Calculated properties

1. gaseous Cu(C5Me5): PBE0-D3(BJ) molecular dipole 1.75 D, HOMO level -4.95 eV, computed HOMO-LUMO energy gap 2.93 eV, zero point energy 578.9 kJ mol⁻¹, S°(298 K) 466 J/(mol K), ω of the strongest IR band (harmonic) 3023 cm-1
2. a free-standing (100) film of 8 cation layers cut from rock salt (Fm-3m) MgO, 2×2 cell, with 1 × (O replaced by 2 Cl) on each face per 35 Å² cell: r2SCAN on r2SCAN+rVV10 geometries (remark: not checked against measurements) surface energy γ (mean of both faces, relative to the crystal and free HCl and H2O at 0 K) 0.96 J m-2, energy relative to the bulk rock salt (Fm-3m) phase and free HCl and H2O at 0 K 131.1 meV per cation, E$_{sub}$ per substitution of 2 Cl for one O on the pristine slab, using HCl and producing H$_{2}$O (negative when energetically favoured) -0.304 eV, magnitude of the vacuum potential step across the slab 0.00 eV
3. bare Mo(110), reaction MoO2Cl2 → MoOCl2* + O* at a full inhibitor layer of ethanol (bound by EtOH → C2H5O* + ½ H2; 5.9 per nm²), 1.54 nm² cell: optB88-vdW//r2SCAN+rVV10 (remark: not checked against measurements; the inhibitors move aside, over an unknown barrier) ΔE$_{r}$ for forming the adsorbed products from the non-interacting reactants -3.43 eV
4. the reaction Al(N(CH3)2)2(EtCp)* → Al(N(CH3)2)(EtCp)* + N(CH3)2* on Al-terminated RuAl(100): r2SCAN+rVV10//rev-vdW-DF2 (remark: this method puts whole depositions too far uphill) reaction energy E$_{rxn}$, non-interacting separate adsorbates 0.64 eV
5. InGaZnO$_{4}$ (IGZO) (P2/m), N dopant on an O site ($\mathrm{N_{O}}$), ordered-cation model, O site with local environment Ga×2, Zn×2, mean 1.99 Å, N↑ − N↓ equivalent to 2 μB at q = +3 and 1 μB at q = +2: r2SCAN (remark: one charge is never the lowest (negative U); the spin is unsure) mass-weighted structural difference ΔQ = (Σ m$_{i}$ ΔR_i²)^½ between charge states +3 and +2 5.00 amu^½ Å, largest atomic displacement between the +3 and +2 charge states 0.41 angstrom
6. organosilicate glass (SiCOH) with CH2 as a quarter of its bridges (modelled as Si32C16O48H32), one Xe atom, at one cell's lowest site, centred 2.72 Å from the nearest atom of the undisturbed glass, closest contact Xe to H 2.89 Å, at rest: r2SCAN+rVV10 (remark: the glass is a bond-switching model) largest harmonic wavenumber of the guest species with the host immobilized 70 cm-1, harmonic vibrational frequency of the guest's 2nd highest mode with the glass atoms frozen 60 cm-1, 3rd highest harmonic eigenfrequency of the guest with the glass immobilised 30 cm-1
7. pair of neutral Fe and Lu atoms in vacuum, energetically most favorable electronic state identified: scalar-relativistic r2SCAN E(next) − E(lowest) for the electron configurations found at R = 0.7 Å 0.69 eV, E(next) − E(lowest) for the electron configurations found at R = 0.8 Å 0.95 eV, E(next) − E(lowest) for the electron configurations found at R = 1.5 Å 0.76 eV, E(next) − E(lowest) for the electron configurations found at R = 1.6 Å 0.05 eV, E(next) − E(lowest) for the electron configurations found at R = 1.8 Å 0.73 eV, E(next) − E(lowest) for the electron configurations found at R = 2 Å 0.22 eV
8. clean Si(001)-2×1, reaction Si2H6(g) → Si2H5* + H* (dissociative adsorption; Si2H5 goes to the Sb atom and H to the Si atom) at the two atoms of one dimer (bare Si and bare Sb), 2.36 nm² cell: rev-vdW-DF2//r2SCAN+rVV10 (remark: not checked against measurements) precursor-state adsorption energy before reaction (negative = bound) -0.60 eV, energy change from the separated reactants to the product, at the best site located -0.91 eV
9. a-InGaZnO (In:Ga:Zn = 2:1:1), Zn atom (bonded to 5 O; to 4 O without the defect; 2.29 Å from the defect) at interstitial H (charge -1; as a hydroxyl; nearest metals Zn at 2.1 Å, Zn at 2.3 Å, Ga at 2.3 Å, In at 2.7 Å and In at 3.0 Å): HSE06 on r2SCAN geometries (remark: such values missed their lab check; a learned potential made the glass; it may ionize in a larger cell; metals trap two of the electrons, and in HSE06 such forms are almost never as stable as charge +1) electric quadrupole interaction constant C_Q(⁶⁷Zn) 18.0 MHz
10. Be-alloyed rock-salt MgO containing 4 Be in place of Mg per 16 formula units, one quasi-random cell, (111) film at +2% biaxial strain, space group P1, pseudocubic axes a ≤ b ≤ c, single domain at 0 K and fixed strain: r2SCAN+rVV10 with PBEsol's Born charges and ε∞ (remark: not checked against measurements; for one orientation of the dopants; r2SCAN+rVV10 misses the rise in permittivity seen in real (Be,Mg)O films) out-of-plane differential permittivity averaged over fields from −1 to +1 MV/cm 9.63, induced out-of-plane polarisation at a field of 1 MV/cm 0.76 μC cm⁻², capacitive energy density at 1 MV/cm (E ⊥ film plane) 0.38 J/cm³
11. Cu (copper) (Fm$\bar{3}$m), N atoms randomly occupying interstitial sites, 2.9 defects per 100 lattice sites, static lattice, directionally averaged: PBEsol + Kubo-Greenwood (remark: not checked against measurements) ρ$_{res}$ 26.3 μΩ cm, concentration-normalised residual resistivity of the defects 9.1 μΩ cm per % of sites
12. Si(OH)$_{3}$-OAs(OH)$_{2}$ + HF$_{2}$⁻ reaction in water (Si–O cleavage, cluster model of arsenic-doped oxide), associative pathway, 3 additional explicit waters, etchant concentration 1 mol/L: r2SCAN-D4/SMD//B3LYP-D4 (remark: this method missed its lab check) G(product complex) − G(separated reactants) at 25 °C -16.3 kJ mol⁻¹
13. Ir(111), with a quarter layer of O in fcc hollows (2×2), surface O atom (bonded to 2 Ir, and to Ta of the adsorbate; 0.5 Å above the adsorbate-free surface's top heavy atom) beside reacted Ta(NMe2)5 (split into C10H28N5Ta (on Ir and O) and 2 × H (on Ir)), coverage 0.98 per nm²: RPBE ΔSCF on r2SCAN+rVV10 geometries (remark: its lab check passed, but had no case like this; other products may be lower) binding energy of the O 1s photoemission line (zero at the Fermi level, calibrated using one measured line) 529.72 eV
14. electron-impact cracking of CH$_{3}$CF$_{2}$ gas to CH$_{3}$CF⁺ + F + 2e⁻, parent molecule: 1,1-difluoroethyl radical: CCSD(T)//ωB97X-D3(BJ) (remark: not checked against measurements) thermochemical threshold at 0 K 13.62 eV
15. Ir_2 on ML 1T-HfS$_{2}$, most stable isomer identified, with any surface reaction: rev-vdW-DF2 (remark: the same calculation in r2SCAN+rVV10 missed its lab check; it reacts with the surface, and a lower structure may well be missing) binding energy per atom relative to isolated adatoms (positive = bound) 1.07 eV, energy per atom relative to the bulk metal 1.38 eV, average binding energy per atom of the supported cluster, free-atom reference (positive = bound) 6.33 eV
16. clean GaN(0001) 2x2, Ga adatom model, reaction SiH4(g) → SiH3* + H* (dissociative adsorption; SiH3 goes to the Ga adatom and H to the Ga rest atom) at an adatom and the nearest rest atom (bare Ga and bare Ga), 1.05 nm² surface cell: r2SCAN+rVV10 (remark: not checked against measurements) precursor-state adsorption energy before reaction (negative = bound) -0.57 eV, energy change from the separated reactants to the product, at the best site located -1.50 eV